Computed values

* wurtzite BeO, vacancy on the O sublattice, charge state +2, free-carrier scattering neglected, defect concentration 1 × 10²⁰ cm⁻³: r²SCAN + T-matrix and Boltzmann transport (remark: this method missed its lab check on dopants that give free carriers; the defect's scattering is probably a little low; a lower structure may have been missed; this charge state may not be the stable one) κ<sub>L</sub> (⊥ c, 300 K) 156 W/(m·K), κ<sub>L</sub> ∥ c at 300 K 161 W/(m·K)
* amorphous oxide of In and Zn in the atomic ratio 1:5, O atom (bonded to 1 In and 3 Zn; 3.73 Å from the defect) at an O vacancy (charge 0; the missing O was bonded to 4 Zn; nearest metals Zn at 1.4 Å, Zn at 1.7 Å, Zn at 2.1 Å, Zn at 2.5 Å and Zn at 3.6 Å): r²SCAN (remark: such values missed their lab check; a learned potential made the glass) ¹⁷O C_Q 5.88 MHz, η<sub>Q</sub> 0.47
* CH<sub>3</sub>NHCH<sub>2</sub> adsorbed on the Ru (10-11) facet: r²SCAN+rVV10//rev-vdW-DF2 (remark: the same calculation in rev-vdW-DF2 missed its lab check) energy of formation from CH<sub>4</sub>(g), NH<sub>3</sub>(g) and H<sub>2</sub>(g) 0.63 eV
* zinc blende ZnO doped with 58.3% Mg on the cation sites, unstressed, disorder represented by a single Mg<sub>28</sub>Zn<sub>20</sub>O<sub>48</sub> quasirandom cell: HSE06 on r²SCAN+rVV10 geometries (remark: not checked against measurements) energy referenced to the wurtzite polymorph 44.7 meV per formula unit
* Mn(CO)₅⁻ formation by electron attachment to gas-phase MnBr(CO)₅ with loss of a neutral bromine atom: ωB97M-V//ωB97X-D3(BJ) (remark: not checked against measurements; far from the other functionals; the double hybrid and the other functionals disagree) 0 K thermochemical threshold energy 0.63 eV
* clean Ge(001)-2×1, reaction BH3(g) → BH2* + H* (dissociative adsorption; BH2 goes to the Sn atom and H to the Ge atom) at the two atoms of one dimer (bare Ge and bare Sn), 2.56 nm² cell: HSE06-D3(BJ)//r²SCAN+rVV10 (remark: r2SCAN+rVV10 missed its lab check on barriers) saddle-point energy relative to the separated reactants -0.91 eV, reverse reaction barrier 0.26 eV
* polar Pca2₁ ZrO<sub>2</sub> containing In on 6.25% of cation sites together with compensating O-site vacancies on 1.56% of O sites, fully relaxed, one Zr<sub>30</sub>In<sub>2</sub>O<sub>63</sub> SQS, uniform switching through the tetragonal P4_2/nmc structure: r²SCAN+rVV10 mean anion displacement between the two polarization states, relative to the cations 0.542 Å, average dynamical charge per anion along the switching path -1.97 e
* gas-phase reaction HfBr → Hf + Br: CCSD(T)//PBE0-D3(BJ) (remark: not checked against measurements; spin-orbit coupling is treated only roughly) bond dissociation energy at 298 K (as an enthalpy) 403.1 kJ mol⁻¹
* amorphous multicomponent oxide with In, Ga and Zn cations in a mole ratio of 1:3:6, Zn atom (bonded to 4 O; 3.42 Å from the defect) at an O vacancy holding one H (charge +1; as H on metal; the missing O was bonded to 2 Ga and 2 Zn; nearest metals Ga at 1.9 Å, Zn at 2.1 Å, Zn at 2.5 Å, Ga at 3.0 Å and Zn at 3.1 Å): HSE06 on r²SCAN geometries (remark: such values missed their lab check; a learned potential made the glass) ⁶⁷Zn quadrupole coupling constant (C_Q) 22.0 MHz
* Al3Sc (space group Pm-3m), L12 structure, in tension along [100], other stresses relaxed: r²SCAN (remark: past the first instability in r2SCAN) ΔV/V<sub>0</sub> at 30% tensile strain 21.5 %, ΔV/V<sub>0</sub> at 32.5% tensile strain 23.3 %, ΔV/V<sub>0</sub> at 35% tensile strain 24.9 %
* GaN (wurtzite), La content 8.33% of cation sites, stress-free, single Ga<sub>44</sub>La<sub>4</sub>N<sub>48</sub> special quasirandom structure, lowest-barrier path found without constraints for polarization reversal in 48 formula units: HSE06 on r²SCAN+rVV10 geometries (remark: not checked against measurements) energy barrier to polarisation reversal, ΔE<sub>b</sub> 79.6 meV per formula unit
* gas-phase dissociation Ni(CO)2(thf) → Ni(CO)2 + THF, thf: tetrahydrofuran: r²SCAN-D4//ωB97X-D3(BJ) (remark: not checked against measurements) BDE(0 K) 0.96 eV
* Ta2Si (space group I4/mcm), interstitial C: r²SCAN + defect scattering theory (remark: not checked against measurements; spin-orbit coupling would change it) Tr(Δρ<sub>0</sub>)/(3c) (c → 0) 36.3 μΩ cm per at.%, dρ_0,a/dc (c → 0) 42.1 μΩ cm per at.%, Δρ<sub>0</sub>,c per at.% in the dilute limit 24.7 μΩ cm per at.%
* the second transition state in the aqueous cleavage of the B-O bond of B(OH)2-OPO(OH)2 (a cluster model of borophosphosilicate glass) by OH⁻, 3 further explicit waters, etchant at 1 mol/L, associative path; at this point: H transfer: B3LYP-D4/C-PCM B–O_LG distance (LG: leaving group) 1.518 Å, magnitude of the unstable-mode frequency 856 1/cm
* IrSi (space group Pnma), N<sub>i</sub> migration, slowest axis ∥ [100]: r²SCAN + harmonic transition-state theory (remark: not checked against measurements; reaching this path from the most stable site may cost more) common logarithm of the diffusion constant in m² s⁻¹ at 100 °C -27.0, common logarithm of the diffusion constant in m² s⁻¹ at 400 °C -17.6, common logarithm of the diffusion constant in m² s⁻¹ at 800 °C -13.2, diffusion activation energy Q (from the slope of the Arrhenius plot at 400 °C) 1.56 eV, common logarithm of the diffusion frequency factor D₀ in m²/s at 400 °C -5.9
* amorphous multicomponent oxide with In, Ga and Zn cations in a mole ratio of 10:1:1, In atom (bonded to 6 O; 3.62 Å from the defect) at interstitial H (charge +1; as a hydroxyl; nearest metals Zn at 2.2 Å, In at 2.6 Å, In at 2.7 Å, In at 2.8 Å and In at 2.9 Å): HSE06 on r²SCAN geometries (remark: such values missed their lab check, which had only other elements; a learned potential made the glass) ¹¹⁵In nuclear quadrupole coupling constant (C_Q) 139 MHz